Simulation summary

Crystal  Symmetry  Case  Functional  Result
GeSi2N4  P21/m  (010) surface, 7.5 Å film  PBE  computed E_g 0.97 eV
Sc₂AlN₃  Immm, orthorhombic  V_Sc⁰ defect, 30-atom cell  LDA  computed largest gap near E_F 0.980 eV; computed HOMO-LUMO gap 0.000 eV
Mg₂SnSiN₄(100) surface  I-4, tetragonal  11.8 Å film  HSE06  E_vac − E_VBM 5.74 eV
GeSi₆C  Pm, monoclinic  Sb_Ge defect, 1 in 4  PBEsol  a-axis lattice constant 6.062 Å; b-axis lattice constant 3.666 Å; length of lattice vector c 6.429 Å; average distance from the impurity site to its closest neighbour 2.224 Å; relative change in volume per atom 1.584 %